the (112̄0) Pb₄SnSeTe₄ surface [R3̄m, rhombohedral] (9.0 Å film) was studied in r²SCAN, where its EA equals 3.72 eV.

the (101̄1) alpha-quartz GeO₂ surface [P3₁21, trigonal] (6.9 Å film) was studied in HSE06, where its EA equals 5.41 eV.

Within r2SCAN+D3(BJ), a 2D sheet of Sn₂GeS₂Se₄ [C2/m, monoclinic] (2 layers) is found to have an EA of 5.51 eV.

A (001) film of BaMgS2 (about 9 Å thick (on the ordered crystal's own axes), with Sr for the outermost Ba) was studied in HSE06, where its EA equals 1.82 eV.